compound & space group & case & theory & remark & substitutional energy [eV] \\
\hline
intermetallic In6Ga & C2/m, monoclinic & In-site Si (Si_In) (next to 2 Ga and 10 In), 1 in 24 & OFR2 & doubtful: it includes the strain energy of another functional's geometry & 0.93 \\
MgLa2Ir3Ge4 & C222 & Ga substituting for Ge (site 1 of 3), 1 in 12 & GGA-PBEsol & - & 0.20 \\
lanthanum tin bismuth telluride (La8SnBi4Te3) & R-3m, rhombohedral & Bi-site Sb (Sb_Bi) (site 1 of 2), 1 in 8 & HSE06 hybrid DFT & - & -0.42 \\
2H-WTe2 & P63/mmc & Zr substituting for W, 1 in 8 & PET-MAD-S 1.6 (machine-learned potential) & doubtful: it includes the strain energy of another functional's geometry & -2.40 \\
SnGe4SiN8 & I-4, tetragonal & Ge-site In (In_Ge), 1 in 8 & HSE06 hybrid DFT & - & 2.26 \\
Cd6S5Se & P-4m2, tetragonal & Cd-site Zn (Zn_Cd) (site 1 of 3), 1 in 12 & r2SCAN meta-GGA & - & -0.26 \\
Ti2Ir2Co2GaAl & P-4m2 & Mg substituting for Ti (site 1 of 2), 1 in 8 & SevenNet-l3i5 (machine-learned potential) & - & 0.93 \\
rhodium zinc tin silicide (Rh4Zn2SnSi) & P4/mmm, tetragonal & Sn-site Sb (Sb_Sn), 1 in 4 & PET-MAD-S 1.6 (machine-learned potential) & - & 0.53 \\
intermetallic Cu7Zn & Fm-3m, cubic & Zn-site Ga (Ga_Zn), 1 in 4 & r2SCAN+SOC & - & -0.13 \\
cesium zinc arsenide (CsZn4As3) & P4/mmm, tetragonal & Cs-site Ra (Ra_Cs), 1 in 4 & PET-MAD-S 1.6+D3(BJ) (machine-learned potential) & - & -0.95 \\
thortveitite-type Sc2Ge2O7 & - & Ge-site Cu (Cu_Ge), 1 in 8 & r2SCAN+rVV10 & - & 6.31 \\
MgPb3S2Se2 & R3m, rhombohedral & Pb-site Sb (Sb_Pb) (next to 6 S), 1 in 12 & GGA-PBEsol & - & 1.31 \\
GeS2 & P42/nmc & Sn substituting for Ge, 1 in 8 & PBEsol+D3 & doubtful: it includes the strain energy of another functional's geometry & 0.05 \\
intermetallic La2Ir4AlSn3 & P-4m2, tetragonal & Al-site Ge (Ge_Al), 1 in 4 & r2SCAN meta-GGA & - & 0.37 \\
BaMgLaRuO6 & I-4 & Rb substituting for Ba, 1 in 4 & GGA-PBEsol & not the ground state & 3.93 \\
Ag2HPO4 & P3_112, trigonal & Ag-site Cd (Cd_Ag) (5-fold site), 1 in 6 & WC & doubtful: it includes the strain energy of another functional's geometry & -0.85 \\
intermetallic Ta2NbIr & P4_2/mmc, tetragonal & Ir-site Ag (Ag_Ir), 1 in 8 & HSE06 hybrid DFT & - & 3.52 \\
intermetallic SrMg4Y3 & P4/mmm, tetragonal & Mg-site Li (Li_Mg), 1 in 16 & HSE06 hybrid DFT & doubtful: it includes the strain energy of another functional's geometry & 0.45 \\
orthorhombic MgGeN2 & - & N-site P (P_N) (site 2 of 2), 1 in 16 & r2SCAN meta-GGA & - & 2.15 \\
Ga3Al2N2As3 & Cm, monoclinic & Al-site Be (Be_Al) (next to 2 N), 1 in 8 & GAM & doubtful: it includes the strain energy of another functional's geometry & 0.82 \\
Sc2TiZnN & P2/m & In substituting for Zn, 1 in 6 & WC & doubtful: it includes the strain energy of another functional's geometry & -0.69 \\
intermetallic CaNi5Al7 & C2, monoclinic & Al-site Si (Si_Al) (next to 6 Al and 4 Ni), 1 in 14 & r2SCAN+rVV10 & - & -0.13 \\
FeSeS & P21/c & Cl substituting for S, 1 in 8 & r2SCAN+rVV10 & doubtful: it includes the strain energy of another functional's geometry & 1.09 \\
intermetallic Ru3Sn7 & Im-3m, cubic & Sn-site Si (Si_Sn) (7-fold site), 1 in 28 & MACE-MPA-0+D3(BJ) (machine-learned potential) & - & 0.20 \\